First-principles data

1. BiCuSCl2 (Cmcm), Sn_Bi, with 16.7% tin: PBE+D3(BJ) net μ_spin per cell 0.997 Bohr magnetons, maximum local spin moment 0.122 Bohr magnetons
2. Li6SbBi (R-3m), Mg_Li (next to 1 Bi, 10 Li and 3 Sb), biaxially strained by -0.5% in the (0001) plane ({111} in cubic notation), substituted fraction 1/24: vdW-DF (remark: doubtful) net μ_spin per cell 0.025 Bohr magnetons, maximum local spin moment 0.002 Bohr magnetons
3. Al2GaB2As5 (Imm2), Vac_As^0 (next to 2 B and 2 Ga), 50 atoms per supercell: DFT-HSE06 net μ_spin per cell 1 Bohr magnetons, maximum local spin moment 0.169 Bohr magnetons
4. Mn2SmSi2 (I4/mmm), As_Si, 1/10 substitution: DFT-PBEsol net μ_spin per cell 44.38 Bohr magnetons, maximum local spin moment 5.378 Bohr magnetons
5. Ga5P3As2 (Cm), Vac_As^0 (site 2 of 2), 30 atoms per supercell: PBEsol+D3(BJ) (remark: doubtful) net μ_spin per cell 0.001 Bohr magnetons, maximum local spin moment 0.000 Bohr magnetons
6. corundum (aluminum oxide), Vac_Al^0, 40 atoms per supercell: DFT-PBE net μ_spin per cell 3 Bohr magnetons, maximum local spin moment 0.381 Bohr magnetons
7. SiGe (P1), neutral Si vacancy (site 4 of 4), 32-atom cell: DFT-r2SCAN (remark: doubtful: the moment doesn't fit the electron count, so bands are partly filled on this k-mesh) net μ_spin per cell 0.870 Bohr magnetons, maximum local spin moment 0.182 Bohr magnetons
8. zinc silicon nitride (R3m), Cu_Zn, 1/7 substitution: r2SCAN+rVV10 net μ_spin per cell 1 Bohr magnetons, maximum local spin moment 0.369 Bohr magnetons
9. SnZn2GeO6 (R3), Zn_Ge^0, 40 atoms per supercell: PBE+D3 net μ_spin per cell 2 Bohr magnetons, maximum local spin moment 0.190 Bohr magnetons
10. CdPtF6 (R-3), neutral F vacancy, 32-atom cell: DFT-r2SCAN net μ_spin per cell 1 Bohr magnetons, maximum local spin moment 0.458 Bohr magnetons
11. InGa3Al2N6 (P3m1), Ge substituting for N (site 3 of 6), 1 in 18: DFT-PBEsol (remark: doubtful: the moment doesn't fit the electron count, so bands are partly filled on this k-mesh) net μ_spin per cell 0.625 Bohr magnetons, maximum local spin moment 0.069 Bohr magnetons
12. B2 IrAl (Pm-3m), Fe substituting for Al, 1 in 16: DFT-PBE net μ_spin per cell 4.032 Bohr magnetons, maximum local spin moment 3.061 Bohr magnetons
13. normal spinel magnesium orthotitanate, Vac_Mg^0, 28 atoms per supercell: DFT-r2SCAN net μ_spin per cell 2 Bohr magnetons, maximum local spin moment 0.327 Bohr magnetons
14. CoMnF4 (Cmm2), Mn_Co^0, 24 atoms per supercell: PBE+U net μ_spin per cell 2 Bohr magnetons, maximum local spin moment 4.702 Bohr magnetons
15. lanthanum yttrium oxide (P-3m1), Sr_La, 1/6 substitution: DFT-r2SCAN net μ_spin per cell 1 Bohr magnetons, maximum local spin moment 0.174 Bohr magnetons
16. La2Si3O9 (P63/m), Al substituting for Si, 1 in 6: PBE+D3 (remark: doubtful: the moment doesn't fit the electron count, so bands are partly filled on this k-mesh) net μ_spin per cell 0.685 Bohr magnetons, maximum local spin moment 0.140 Bohr magnetons
17. hafnium silicate (P-6m2), N_O (next to 1 Si), 1/24 substitution: DFT-PBEsol net μ_spin per cell 1 Bohr magnetons, maximum local spin moment 0.492 Bohr magnetons
18. Al4GaP5 (Cm), Vac_P^0 (site 2 of 5), 30 atoms per supercell: PBE0 (remark: doubtful) net μ_spin per cell 1 Bohr magnetons
19. GaInN2 (Cm), Vac_Ga^0 (site 2 of 3), 36 atoms per supercell: DFT-r2SCAN net μ_spin per cell 3 Bohr magnetons, maximum local spin moment 0.600 Bohr magnetons
20. AlScSb2 (R3m), Ca_Sc, 1/7 substitution: DFT-PBE (remark: doubtful) net μ_spin per cell 0.499 Bohr magnetons, maximum local spin moment 0.032 Bohr magnetons
21. wurtzite indium phosphide, Pb_In, 1/18 substitution: DFT (LDA) (remark: doubtful) net μ_spin per cell 0.162 Bohr magnetons, maximum local spin moment 0.018 Bohr magnetons
22. Pb2TeS (R-3m), B substituting for S, 1 in 7: DFT-PBEsol net μ_spin per cell 1.074 Bohr magnetons, maximum local spin moment 0.183 Bohr magnetons
23. rock-salt magnesium sulfide, P_S, 1/27 substitution: DFT-r2SCAN net μ_spin per cell 1 Bohr magnetons, maximum local spin moment 0.355 Bohr magnetons
24. TiSiC2 (R3m), N_C (next to 1 Si and 3 Ti), with 6.25% nitrogen: DFT-PBE (remark: doubtful) net μ_spin per cell 0.424 Bohr magnetons, maximum local spin moment 0.051 Bohr magnetons
25. GeSiN2O (Cm), In_Si, 1/6 substitution: DFT-PBEsol (remark: doubtful) net μ_spin per cell 0.177 Bohr magnetons, maximum local spin moment 0.086 Bohr magnetons
26. gallium phosphide, Ga_P^0, 32 atoms per supercell: DFT-PBEsol (remark: doubtful: the moment doesn't fit the electron count, so bands are partly filled on this k-mesh) net μ_spin per cell 0.888 Bohr magnetons, maximum local spin moment 0.141 Bohr magnetons
27. germanium nitride (I-43d), C_N, with 6.25% carbon: SCAN net μ_spin per cell 1 Bohr magnetons, maximum local spin moment 0.268 Bohr magnetons
28. Co8GeSi7 (R3), Ru_Co (site 3 of 4), with 12.5% ruthenium: mBJ net μ_spin per cell 1.051 Bohr magnetons, maximum local spin moment 0.438 Bohr magnetons
29. Li2IrReO6 (R-3), neutral Re vacancy, 40-atom cell: DFT-PBEsol net μ_spin per cell 5 Bohr magnetons, maximum local spin moment 0.731 Bohr magnetons
30. GeSi3O8 (C2/m), Vac_Si^0 (site 1 of 2), 36 atoms per supercell: DFT-PBEsol (remark: doubtful: the moment doesn't fit the electron count, so bands are partly filled on this k-mesh) net μ_spin per cell 3.15 Bohr magnetons, maximum local spin moment 0.315 Bohr magnetons
31. ZnMg7S8 (Cmmm), Vac_Mg^0 (site 2 of 4), 32 atoms per supercell: DFT-PBE (remark: doubtful: the moment doesn't fit the electron count, so bands are partly filled on this k-mesh) net μ_spin per cell 1.474 Bohr magnetons, maximum local spin moment 0.193 Bohr magnetons
32. Na2SrCdSb2 (Pmc21), neutral Sb vacancy (next to 2 Cd, 6 Na and 1 Sr), 24-atom cell: DFT-PBEsol (remark: doubtful) net μ_spin per cell 0.332 Bohr magnetons, maximum local spin moment 0.024 Bohr magnetons